{"formula": "Ta₄Nb₂Si₂C₇P", "sg": "Cm", "case": "middle pair", "xc": "HISS", "density of states within about 0.4 eV of the Fermi energy [states/eV per atom]": 0.233}
{"formula": "lanthanum iron tin oxide (La₂FeSnO₆)", "sg": "R-3", "case": "neutral iron-on-lanthanum antisite, 40-atom cell", "xc": "r²SCAN+rVV10", "remark": "not the ground state; doubtful: the run may have ended in a false, metastable or unconverged electronic or spin state", "largest atomic spin magnetic moment [μB]": 3.672}
{"formula": "tantalum vanadium carbide (TaV₅C₄)", "sg": "C2/m", "xc": "GGA-PBEsol", "lowest optical phonon frequency at Γ (imaginary shown as negative) [cm-1]": 157.5}
{"formula": "Mn2FePd3Ni6", "sg": "Amm2", "case": "neutral Mn vacancy (next to 7 Ni and 5 Pd), 24-atom cell, from the pure elements", "xc": "GGA-PBEsol", "E_form [eV]": 1.9}
{"formula": "vanadium hafnium tantalum carbide (V₂HfTa₂C₅)", "sg": "R3m", "case": "nitrogen at the carbon position (next to 3 Hf and 3 Ta), 1 in 20", "xc": "r2SCAN meta-GGA", "energy of substitution [eV]": -1.3}
{"formula": "cesium platinum fluoride (CsPtF₆)", "sg": "R-3m", "case": "(11-20) face, 12.0 Å film", "xc": "vdW-DF3-opt2", "remark": "doubtful: it includes the strain energy of another functional's geometry", "surface formation energy [J m-2]": 0.2}
{"formula": "Rb₂I₂Cl₁₁F", "sg": "P1", "case": "close pair", "xc": "GGA-PBEsol", "remark": "doubtful: the cells may differ in a second way, such as a distortion that only some of them made, so their differences needn't come from the stated change", "binding energy E_b of the defect pair (negative for attraction) [eV]": -0.045}
{"formula": "Y-Pd-Ga compound Y₅Pd₄Ga", "sg": "P4/mmm", "xc": "GGA-PBEsol", "lowest optical phonon frequency at Γ (imaginary shown as negative) [cm-1]": 39.99}
{"formula": "magnesium zinc oxide (MgZn₆O₇)", "sg": "Cm", "case": "neutral oxygen monovacancy (site 2 of 7), 28-atom cell, from the pure elements", "xc": "GGA-PBEsol", "E_form [eV]": 4.2}
{"formula": "Y3Pd2", "sg": "P4/mbm", "case": "(100) surface, 3.8 Å film", "xc": "r2SCAN meta-GGA", "calculated E_g [eV]": 0.0}
{"formula": "gallium aluminum oxide (Ga₂Al₃O₈)", "sg": "C2/m", "case": "(100) face, 4.5 Å film", "xc": "DFT-LDA", "work function [eV]": 6.7}
{"formula": "TaW7", "sg": "Pm-3", "case": "Zr substituting for Ta, 1 in 8", "xc": "HSE06 hybrid DFT", "energy of substitution [eV]": 1.4}
{"formula": "Ni3Te2Se4", "sg": "C2/m", "xc": "HSE06 hybrid DFT", "calculated E_g [eV]": 0.0}
{"formula": "NiSb2O6", "sg": "P42/mnm", "case": "(100) surface, 4.7 Å film", "xc": "GGA-PBEsol", "largest atomic spin magnetic moment [μB]": 1.512}
{"formula": "ordered Hf₀.₅Zr₀.₅N", "sg": "P321", "xc": "PET-OMat-S (machine-learned potential)", "isotropic shear modulus μ (Hill approximation) [GPa]": 113.2, "E_Hill [GPa]": 289.3, "largest normal-mode wavenumber at the simulation cell's Brillouin-zone center [cm-1]": 660.5, "formation energy referenced to the P-62m phases of ZrN and HfN [meV atom⁻¹]": 3.051, "VRH Poisson's ratio": 0.277, "longitudinal wave speed c_L in a polycrystal [km/s]": 6.215}
{"formula": "delafossite YCuO₂", "sg": "R-3m", "case": "phosphorus at the copper position, 1 in 13", "xc": "GGA-PBEsol", "M_tot per cell [μB]": 2, "largest atomic spin magnetic moment [μB]": 0.444}
{"formula": "Ag2SnTe3", "sg": "Cmc21", "case": "(100) surface, 6.7 Å film", "xc": "GGA-PBEsol", "surface formation energy [J m-2]": 0.2}
{"formula": "Cd4STe3", "sg": "Pmn21", "case": "Zn substituting for Cd (site 3 of 3), 1 in 16", "xc": "HSE06 hybrid DFT", "unit-cell parameter a [Å]": 8.985, "unit cell dimension b [Å]": 7.784, "c-axis length [Å]": 7.363, "mean dopant–neighbour distance over the 4 closest atoms [Å]": 2.621, "change in cell volume per atom [%]": -1.292}
{"formula": "Ge2N2O", "sg": "Cm", "case": "Na substituting for Ge, 1 in 12", "xc": "GGA-PBEsol", "remark": "doubtful: it relaxed to a cell whose proportions differ from the given one's by over 8%", "M_tot per cell [μB]": 3, "largest atomic spin magnetic moment [μB]": 0.634}
{"formula": "BaZn", "sg": "Pm-3m", "case": "(110) surface, 22.6 Å film", "xc": "GGA-PBEsol", "density of states within about 0.2 eV of the Fermi energy [states/eV per atom]": 0.846}
{"formula": "wurtzite-derived BeSiN₂", "case": "palladium at the silicon position, 1 in 16", "xc": "optB86b-vdW", "M_tot per cell [μB]": 1.999, "largest atomic spin magnetic moment [μB]": 0.747}
{"formula": "BaSr2CaTe4", "sg": "P2/m", "xc": "DD-r²SCANH", "calculated maximum bandgap in the neighbourhood of the Fermi energy [eV]": 2.886, "calculated highest occupied to lowest unoccupied eigenvalue gap [eV]": 2.886}
{"formula": "Fe3Ge", "sg": "Pm-3m", "case": "Bi substituting for Fe, 16.7% Bi", "xc": "WC", "density of states within about 0.4 eV of the Fermi energy [states/eV per atom]": 1.083, "spin polarization P close to the Fermi level [%]": -43.03, "M_tot per cell [μB]": 11.22, "largest atomic spin magnetic moment [μB]": 2.688}
{"formula": "Ti₄GaGeN₂", "sg": "P-6m2", "case": "(11-20) face, 6.0 Å film", "xc": "HSE06 hybrid DFT", "remark": "doubtful: it includes the strain energy of another functional's geometry", "surface formation energy [J m-2]": 2.1}
{"formula": "Co-Ni compound CoNi", "sg": "C2/m", "case": "(001) face, 3.8 Å film", "xc": "GGA-PBEsol", "density of states within about 0.2 eV of the Fermi energy [states/eV per atom]": 1.473, "spin polarization P close to the Fermi level [%]": -78.35, "largest atomic spin magnetic moment [μB]": 1.752}
{"formula": "ordered In₀.₂₅Ga₀.₅Al₀.₂₅P", "sg": "I-4", "xc": "r2SCAN meta-GGA", "unit-cell parameter a [Å]": 5.578, "c-axis length [Å]": 11.10}
{"formula": "titanium vanadium oxide (Ti₂VO₆)", "sg": "P4₂/mnm", "case": "neutral oxygen monovacancy (site 2 of 2), 36-atom cell, from the pure elements", "xc": "GGA-PBEsol", "E_form [eV]": 3.8}
{"formula": "cobalt rhodium fluoride (CoRhF₆)", "sg": "R-3", "xc": "r2SCAN meta-GGA", "unit-cell parameter a [Å]": 4.932, "c-axis length [Å]": 13.49, "ρ_calc [g/cm^3]": 4.835, "mean distance to the closest neighbouring atom [Å]": 1.943, "shortest interatomic distance [Å]": 1.942}
{"formula": "palladium nickel phosphide (PdNiP)", "sg": "P4/nmm", "case": "(100) face, 14.3 Å film", "xc": "GGA-PBEsol", "density of states within about 0.2 eV of the Fermi energy [states/eV per atom]": 0.470}
{"formula": "Li4SrAs2", "sg": "R-3m", "case": "(11-20) surface, 4.4 Å film", "xc": "HSE06 hybrid DFT", "ionization potential (IP) [eV]": 3.3}
{"formula": "Sr2Pt3Zn6", "sg": "P-62m", "xc": "HSE06 hybrid DFT", "calculated E_g [eV]": 0.0}
{"formula": "Ba-Ca-Au compound Ba₂CaAu", "sg": "R3m", "xc": "HSE06 hybrid DFT", "calculated E_g [eV]": 0.0}